When the reaction Ru(EtCp)2* → Ru(EtCp)* + (EtCp)* on Ru(0001) precovered with 1.3 (EtCp) per nm² (A = 1.59 nm²) is calculated with harmonic transition-state theory on r²SCAN+rVV10//rev-vdW-DF2 (remark: the same calculation in rev-vdW-DF2 missed its lab check on clean surfaces' barriers; DFT didn't follow the whole path; may be too fast, as any rise to the separated fragments isn't counted), the log10 of the forward rate constant in s⁻¹ (200 °C) is -2.8, the log10 of the forward rate constant in s⁻¹ (300 °C) is 0.0, the log10 of the forward rate constant in s⁻¹ (400 °C) is 1.9 and the log10 of the reaction probability per collision from the gas (300 °C, if the layer doesn't block it) is -5.0.
When decomposition of adsorbed MoO(OH)Cl2 to adsorbed MoOCl2 and adsorbed OH on the Mo(110) surface is calculated with harmonic transition-state theory on rev-vdW-DF2 (remark: this method missed its lab check on barriers; the saddle has no imaginary mode on a rigid slab; further bonds break past the saddle), the log10 of the forward rate constant in s⁻¹ (200 °C) is 8.1, the log10 of the forward rate constant in s⁻¹ (300 °C) is 9.0, the log10 of the forward rate constant in s⁻¹ (400 °C) is 9.6 and the log10 of the backward rate constant in s⁻¹ (300 °C, per site at unit coverages) is 6.5.